Calculated properties

o-ZrO$_2$ (Pca2₁, polar) with 1.56% of O sites vacant and uncompensated, (111)-oriented film under -2% in-plane biaxial strain, Zr$_{32}$O$_{63}$ cell, homogeneous polarization reversal in which the polar layers become spacers and the spacers become polar by HSE06 on r²SCAN+rVV10 geometries -> calculated E$_g$ (at the transition state) 2.0 eV
zb-Zn$_{0.67}$Mg$_{0.33}$O:Ce with Ce on 2.08% of cation sites and compensating cation vacancies on 2.08%, fully relaxed, single Zn$_{30}$Mg$_{16}$CeO$_{48}$ SQS by GGA-PBEsol (remark: the same calculation in HSE06 missed its lab check) -> calculated E$_g$ (counting any defect levels) 1.2 eV
rock-salt CaO with 1 Ba for Ca in 16 formula units, stress-free, space group Im-3m by HSE06 on r²SCAN+rVV10 geometries (remark: not checked against measurements) -> calculated E$_g$ 5.0 eV
HfO$_2$ (polar orthorhombic Pca2₁) doped with Y on 6.25% of the cation sublattice and charge-balanced by vacancies on 1.56% of O sites, (001) film, -1% biaxial strain, Hf$_{30}$Y$_2$O$_{63}$ SQS cell, homogeneous polarization switching via the tetragonal phase by HSE06 on r²SCAN+rVV10 geometries -> calculated E$_g$ (at the transition state) 5.4 eV